Calculated properties

Compound & System & Theory & Remark & ΔBE(Ru 3d5/2) vs. the substrate peak [eV] \\
\hline
bare RuAl(110) & surface Ru atom (bonded to H, 6 Al and 4 Ru, and to S of the adsorbate; 0.1 Å above the adsorbate-free surface's top heavy atom; one of 2 alike) beside reacted H2S (split into S (on Al and Ru) and 2 × H (on Ru)), coverage 1.00 per nm² & PBEsol ΔSCF on r2SCAN+rVV10 geometries & its lab check passed, but had no case like this; other products may be lower & 0.42 \\